Calculated properties

According to DFT-r2SCAN, ScHfRuGa [P4mm] has an absorption cross section per unit volume of a small sphere in water from 400 to 700 nm of 11 μm²/μm³ and an absorption cross section per unit volume of a small sphere in water from 700 to 1350 nm of 2.9 μm²/μm³.